DFT results

| crystal | symmetry | case | theory | remark | result |
|---|---|---|---|---|---|
| pair of neutral Al and Nb atoms in vacuum | - | lowest potential curve found, separated-atom asymptote set to zero | scalar-relativistic MP2 | not checked against measurements | interaction energy (0.8 Å apart) 232.0 eV; interaction energy (0.9 Å apart) 155.7 eV; interaction energy (1 Å apart) 104.2 eV; interaction energy (1.1 Å apart) 67.87 eV; interaction energy (1.2 Å apart) 43.84 eV; interaction energy (1.3 Å apart) 28.35 eV |
| substitutional Ni at the Al site of the Σ5 (310)[001] symmetric tilt grain boundary in CsCl-type NiAl | - | antisite coverage of 1 atom per 0.78 nm² | DFT-r2SCAN | not checked against measurements | segregation energy from a substitutional site in bulk NiAl (negative if bound) (most stable site) -0.61 eV |
| gaseous ZrCl2(NEtMe) | - | name: dichloro(ethylmethylamido)zirconium | B2GP-PLYP-D3(BJ)//ωB97X-D3(BJ) | not checked against measurements | vertical ionization energy 6.80 eV; adiabatic ionization energy (the cation is rearranged) 6.51 eV; vertical electron affinity 0.73 eV; adiabatic electron affinity 0.79 eV; anion vertical detachment energy 0.83 eV |
| C54 titanium disilicide | Fddd, no. 70 | Ti-vacancy-assisted migration of Ti-site Nb, path: the lowest for long-range travel | DFT-r2SCAN | a rival form or path lies close; not checked against measurements | lowest principal value of the saddle's elastic dipole less the ground state's orientation average (positive if it expands the crystal) 0.1 eV; middle principal value of the saddle's elastic dipole less the ground state's orientation average (positive if it expands the crystal) 9.8 eV; highest principal value of the saddle's elastic dipole less the ground state's orientation average (positive if it expands the crystal) 16.7 eV |